elementary step H2O* + I* → HI* + OH* on hexagonal MoSi2(10-11) with Si termination
functional: harmonic transition-state theory on optB88-vdW//rev-vdW-DF2
remark: the same calculation in rev-vdW-DF2 missed its lab check on barriers
lg(k_rev/s⁻¹) at 300 °C, site-normalised, unit coverages: 9.7